- Ba₂Ag₄AuZn₃ [P4̄m2, tetragonal]: r²SCAN reflectance (450 nm) 69 %, reflectance (550 nm) 73 %, reflectance (633 nm) 66 %, reflectance (650 nm) 65 %
- Y₆BiAs₂P₃ [C2/m, monoclinic]: r²SCAN elastic constant (C46) -8.8 GPa
- Ba3InBi [C2/m]: r²SCAN+rVV10 states at the Fermi level per eV per atom of its element (Ba 5d) 0.66, states at the Fermi level per eV per atom of its element (In 5s) 0.018, states at the Fermi level per eV per atom of its element (In 5p) 1.44, states at the Fermi level per eV per atom of its element (Bi 6s) 0.018, states at the Fermi level per eV per atom of its element (Bi 6p) 0.45
- Mg₂Pd₅Si [Pbam, orthorhombic]: r²SCAN electrons per atom (filled shells, Pd 4d) 9.5, band centre from the Fermi level (filled shells, Pd 4d) -3.44 eV, electrons per atom (filled shells, Si 3p) 3.0, band centre from the Fermi level (filled shells, Si 3p) -4.36 eV
- ZnAl₂SiO₆ [C2/c, monoclinic]: r²SCAN elastic constant (C46) 11.1 GPa
- La3Ag2Zn2Si4 [Immm]: r²SCAN (remark: metallic, and in good metals electrons carry most of the heat) electronic thermal conductivity by Wiedemann Franz at 300 K 13 W/(m K), bulk over shear modulus 1.43, longitudinal sound speed 5.13 km/s, transverse sound speed 3.09 km/s, mean sound speed 3.41 km/s, Debye temperature 367 K, minimum lattice thermal conductivity 0.82 W/(m K)
- Co₁₂Zn₂P₇ [P6̄, hexagonal]: r²SCAN electrons per atom (filled shells, Co 3d) 8.0, band centre from the Fermi level (filled shells, Co 3d) -2.30 eV, electrons per atom (filled shells, Zn 3d) 10, band centre from the Fermi level (filled shells, Zn 3d) -7.95 eV, electrons per atom (filled shells, P 3p) 3.8, band centre from the Fermi level (filled shells, P 3p) -5.78 eV
- CsCd₂MnBr₈ [P1̄, triclinic]: r²SCAN+U+rVV10 formation energy -1.12 eV per atom
- Ba₇Ir(BO₃)₆ [R3̄, rhombohedral]: r²SCAN shear modulus 30.5 GPa, Young's modulus 80.3 GPa, Poisson ratio 0.31, density 5.32 g/cm³, hydrostatic bulk modulus 69.9 GPa, universal anisotropy index 0.17
- CsNaPdAs₂ [Cmcm, orthorhombic]: r²SCAN + SOC valence spin splitting 0.00 meV, valence spin splitting coefficient α 0.00 eV Å, conduction spin splitting 0.00 meV, conduction spin splitting coefficient α 0.00 eV Å
- K₂TbErTe₄ [P2/m, monoclinic]: r²SCAN+rVV10 shifted to the HSE06 gap refractive index at long wavelengths 2.50, electronic permittivity 6.25, refractive index at 589 nm 2.80, birefringence at long wavelengths 0.174, birefringence at 589 nm 0.315, onset of direct absorption at 1 per μm 2.88 eV
- CuFeF₆ [Fm3̄m, cubic]: r²SCAN+U mean Bader basin volume (Cu) 7.0 Å³, mean Bader basin volume (Fe) 6.9 Å³, mean Bader basin volume (F) 14.5 Å³